Computed values

HSE06 ΔSCF on r2SCAN+rVV10 geometries gives a surface Hf atom (bonded to 6 O, and to O of the adsorbate; 1.6 Å below the adsorbate-free surface's top heavy atom) beside the adsorbed product of the step O-Sn(NMe2)3* + H2O → O-Sn(NMe2)2(OH)* + HNMe2 (earlier: Sn(NMe2)4 binds at O-H and loses NMe2 as HNMe2) on monoclinic HfO2(-111) hydroxylated to 2.3 bridged and 2.3 terminal OH groups/nm² (coverage 0.76 per nm²) (remark: its lab check passed, but had no case like this; its calibration, in a metal, may not carry over; the product may have lower forms; less sure for a transition metal in a compound) a core-level Hf 4f7/2 binding energy (from the vacuum level of the adsorbate-free surface, calibrated to one measured line) of 21.52 eV.
PBEsol ΔSCF on r2SCAN+rVV10 geometries gives a Hf atom (in C4H12HfN2; bonded to 2 N, and to 3 O of the surface) of the adsorbed product of the step Hf(NMe2)3* → Hf(NMe2)2* + NMe2* (earlier: Hf(NMe2)4 dissociates at its bond to NMe2) on bare amorphous InGaZnO4 (coverage 0.86 per nm²) (remark: its lab check passed, but had no case like this; one small patch, and a learned potential made the glass; its calibration, in a metal, may not carry over; the product may have lower forms; less sure for a transition metal in a compound) a core-level Hf 4f7/2 binding energy (from the vacuum level of the adsorbate-free surface, calibrated to one measured line) of 20.89 eV.
RPBE ΔSCF on r2SCAN+rVV10 geometries predicts that a Hf atom (bonded to 4 N, and to 2 O of the surface) of intact adsorbed Hf(NEtMe)4 on Mo(110), with half a layer of O in threefold hollows (2×1) (coverage 0.55 per nm²) (remark: its lab check passed, but had no case like this; its calibration, in a metal, may not carry over; at best metastable, as a reacted form is lower; less sure for a transition metal in a compound) has a core-level Hf 4f7/2 binding energy (from the Fermi level, calibrated to one measured line) of 15.52 eV.